Simulation summary

* TiTaV2Ge2 (space group P4mm): DFT-PBEsol (remark: without LO-TO splitting) top optical phonon 329 cm-1
* LaGe2TaO8 (space group I-4m2): DFT-r2SCAN (remark: without LO-TO splitting) top optical phonon 891 cm-1
* elpasolite Rb2NaAlF6 (space group Fm-3m): DFT-PBEsol (remark: without LO-TO splitting) top optical phonon 561 cm-1
* Ba2ZrFeO6 (space group Fm-3m): DFT-HSE06 (remark: without LO-TO splitting) top optical phonon 725 cm-1
* Ti6ZnSn (space group Pm-3): DFT-HSE06 (remark: without LO-TO splitting) top optical phonon 358 cm-1
* SrAu3 (space group R-3m): PET-OMat-S (machine-learned potential) (remark: without LO-TO splitting) top optical phonon 128 cm-1
* MoPtNi2 (space group I-4m2): SevenNet-0 (machine-learned potential) (remark: doubtful: it relaxed to a cell whose proportions differ from the given one's by over 8%; without LO-TO splitting) top optical phonon 193 cm-1
* Hg3Zn2Te5 (space group I-4m2), -2.4% uniaxial strain along [001]: Stillinger-Weber (force field) (remark: without LO-TO splitting) top optical phonon 260 cm-1
* SrInClBr2 (space group P21/m), -2.4% biaxial strain parallel to (001): DFT-PBEsol (remark: without LO-TO splitting) top optical phonon 194 cm-1
* PdPtH6 (space group R-3): rev-vdW-DF2 (remark: without LO-TO splitting) top optical phonon 1979 cm-1
* MoNi3 (space group Pmmm), in the MoPt3 lattice: PET-OMat-S (machine-learned potential) (remark: without LO-TO splitting) top optical phonon 153 cm-1
* RbC2O2 (space group C2/m): DFT-PBEsol (remark: without LO-TO splitting) top optical phonon 1790 cm-1
* CaZrHf2O7 (space group C2), +2% equibiaxial strain in (001), other strain components zero: DFT-r2SCAN (remark: without LO-TO splitting) top optical phonon 813 cm-1
* LiSrP (space group P-6m2), +2.4% equibiaxial strain in (11-20), other strain components zero: DFT-r2SCAN (remark: without LO-TO splitting) top optical phonon 411 cm-1
* Sc4PdNi2Cu (space group R-3m), -0.5% biaxial strain parallel to (10-10): MACE-MPA-0 (machine-learned potential) (remark: without LO-TO splitting) top optical phonon 209 cm-1
* gamma-GaSe (space group R3m), +4.5% shear strain between [11-20] and [1-100]: HSE06+D3 (remark: without LO-TO splitting) top optical phonon 311 cm-1; vs experiment: unstrained GaSe (γ, R3m): highest zone-centre phonon 307.4 cm⁻¹ (single crystal, 298 K, A1 mode, Raman scattering)